DFT results

MACE-MPA-0 (machine-learned potential) predicts that pseudobrookite-type Al₂O₅Ti (-1% uniaxial strain along [001]) has an energy relative to the unstrained cell of 0.633 meV/atom and a uniaxial stress, positive in tension of -1.956 GPa.
SevenNet-0 (machine-learned potential) predicts that Co₃Mn₂Si (Cmmm) (+1.5% biaxial strain in the (001) plane) has an energy relative to the unstrained cell of 1.460 meV/atom and a mean in-plane stress, positive in tension of 1.432 GPa.
GGA-PBEsol predicts that Fe5Si (P-3m1) (+1% biaxial strain in the (0001) plane) has an energy relative to the unstrained cell of 2.896 meV/atom and a mean in-plane stress, positive in tension of 4.678 GPa.
MACE-MPA-0 (machine-learned potential) gives RhCo2Ni (Pmm2) (+1.5% biaxial strain in the (001) plane) an energy relative to the unstrained cell of 6.066 meV/atom and a mean in-plane stress, positive in tension of 5.281 GPa.
GGA-PBEsol predicts that SrTaNO2 (Ima2) (-4.5% biaxial strain in the (001) plane, other dimensions held) has an energy relative to the unstrained cell of 93.57 meV/atom and a mean in-plane stress, positive in tension of -27.85 GPa.
GGA-PBEsol predicts that Cu4Cd2SnSiS2Se6 (Cm) (+3% uniaxial strain along [001], other dimensions held) has an energy relative to the unstrained cell of 5.977 meV/atom and a uniaxial stress, positive in tension of 2.965 GPa.
HSE predicts that InGa3BP5 (R3m) (-2.25% biaxial strain in the (11-20) plane) has an energy relative to the unstrained cell of 13.16 meV/atom.
r²SCAN gives Mg2SnS4 (I-42m) (+1.2% biaxial strain in the (100) plane) an energy relative to the unstrained cell of 0.845 meV/atom and a mean in-plane stress, positive in tension of 0.466 GPa.